DFT results

Within rev-vdW-DF2, ZrSnTe4 (P2/m) is found to have a lattice constant a of 6.496 Å, a lattice constant b of 3.955 Å, a lattice constant c of 7.417 Å, a density of 6.277 g/cm³, a mean distance to the nearest neighbour of 2.919 Å and a β of the conventional cell of 90.95 °.

Within GGA-PBE, SiGe5N8 (I-4) is found to have a lattice constant a of 6.830 Å, a lattice constant c of 6.768 Å, a density of 5.294 g/cm³, a mean distance to the nearest neighbour of 1.819 Å, a shortest distance from Ge to its first shell of neighbours of 1.848 Å and a longest distance from Ge to its first shell of neighbours of 1.880 Å.

Within GGA-PBE, Ag2Se (disilver selenide) (I4/mmm) ((001) in-plane biaxial strain of -1%) is found to have a lattice constant a of 4.514 Å, a lattice constant c of 6.552 Å, a density of 7.331 g/cm³, a mean distance to the nearest neighbour of 2.789 Å, a shortest distance from Ag to its first shell of neighbours of 2.789 Å and a longest distance from Ag to its first shell of neighbours of 2.789 Å. Experimentally, unstrained Ag2Se (P212121) has a density of 8 g/cm³.

Cs2NaBiCl6 (caesium sodium bismuth chloride) (P4/mmm) (external pressure of 8 GPa) was studied in r²SCAN, where its lattice constant a equals 7.133 Å, its lattice constant c equals 5.138 Å, its density equals 4.514 g/cm³, its mean distance to the nearest neighbour equals 2.719 Å and its mean distance from the Bi site to its 6 nearest neighbours equals 2.572 Å.

Within GGA-PBEsol, SnZnO2 (R-3m) (external pressure of 12 GPa) is found to have a lattice constant a of 3.106 Å, a lattice constant c of 16.66 Å, a density of 7.732 g/cm³, a mean distance to the nearest neighbour of 2.192 Å and a shortest distance from Sn to another atom of 2.454 Å.

Lu2Cr4Si3P2 (Ibam) was studied in GGA-PBE, where its lattice constant a equals 7.579 Å, its lattice constant b equals 16.16 Å and its lattice constant c equals 5.062 Å.

Within GGA-PBEsol, Cu2ZnSnO4 (P-3m1) (+2.25% biaxial strain in the (0001) plane) is found to have a lattice constant a of 3.320 Å, a lattice constant c of 11.27 Å, a density of 5.793 g/cm³, a mean distance to the nearest neighbour of 1.886 Å, a shortest distance from O to its first shell of neighbours of 1.757 Å and a longest distance from O to its first shell of neighbours of 1.866 Å.

BiNbZr2H6 (Amm2) (external pressure of 1.5 GPa) was studied in rVV10, where its lattice constant a equals 5.437 Å, its lattice constant b equals 3.198 Å, its lattice constant c equals 13.95 Å, its density equals 6.714 g/cm³, its mean distance to the nearest neighbour equals 1.990 Å and its mean distance from the Bi site to its 6 nearest neighbours equals 2.801 Å.

Within GGA-PBE, SnGe7Si2 (R3m) ((0001) in-plane biaxial strain of +1%) is found to have a lattice constant a of 4.130 Å, a lattice constant c of 50.04 Å, a density of 4.604 g/cm³, a mean distance to the nearest neighbour of 2.490 Å, a shortest distance from Si to its first shell of neighbours of 2.434 Å and a longest distance from Si to its first shell of neighbours of 2.630 Å.

Tb2Ni3Zn4Ga5 (Cmcm) was studied in GGA-PBE, where its lattice constant a equals 12.77 Å, its lattice constant b equals 7.515 Å and its lattice constant c equals 9.308 Å.

Mo3Ni (Pm-3m) was studied in GGA-PBEsol, where its lattice constant a equals 3.826 Å, its density equals 10.28 g/cm³ and its mean distance to the nearest neighbour equals 2.705 Å.

MnFe2Pd2Ni7 (Pmm2) (-0.8% uniaxial strain along [010]) was studied in GGA-PBE, where its lattice constant a equals 3.636 Å, its lattice constant b equals 3.624 Å, its lattice constant c equals 10.96 Å, its density equals 9.087 g/cm³, its mean distance to the nearest neighbour equals 2.533 Å and its shortest distance from Fe to its first shell of neighbours equals 2.473 Å.